First-principles data

r²SCAN+D3(BJ) predicts that orthorhombic CdPbAs2 in Ama2 has an E_form of -0.01 eV per atom.